Ru (#194), substitutional-interstitial Ti-H pair (Ti on the Ru site), supercell of 96 sites, pair distance 4.28 Å, 1 shared host neighbour, H with 6 neighbouring Ru; r2SCAN meta-GGA; d_min(H-Ru) 1.92 Å